compound & space group & case & method & remark & result \\
\hline
Cu4InSb & F-43m & - & PET-MAD-S 1.6 (machine-learned potential) & - & enthalpy of formation 0.10 eV/atom \\
NbPd & P4/mmm & - & PBEsol & without LO-TO splitting & maximum zone-center phonon frequency (no LO-TO splitting) 206 cm^-1 \\
ZrVTe4 & - & bromine substitutional on tellurium (Br_Te) (next to 1 V and 2 Zr) in a sheet, 1-in-24 replacement & r2SCAN & - & work function 5.24 eV \\
ordered NbW1.5Mo0.5C3 & Pmm2, No. 25 & - & LDA & - & near-Fermi-level density of states (DOS, window half-width ≈ 0.4 eV) 0.454 states/eV per atom \\
CsBF4 (cesium fluoroborate) & Pnma, No. 62 & rubidium substitutional on cesium (Rb_Cs), 1-in-4 replacement & SCAN+rVV10 & doubtful: it includes the strain energy of another functional's geometry & substitution energy E_sub 0.10 eV \\
AgP2VS6 & - & magnesium substitutional on phosphorus (Mg_P) in a sheet, 1-in-4 replacement & PET-OMat-S (machine-learned potential) & not the ground state & substitution energy E_sub 0.27 eV \\
IrCoCuSi & F-43m, No. 216 & gold substitutional on copper (Au_Cu), 1-in-8 replacement & HSE06 & - & near-Fermi-level density of states (DOS, window half-width ≈ 0.4 eV) 0.283 states/eV per atom \\
MgZrSb2 & P-3m1 & - & r2SCAN+SOC & doubtful: it includes the strain energy of another functional's geometry & enthalpy of formation -0.64 eV/atom \\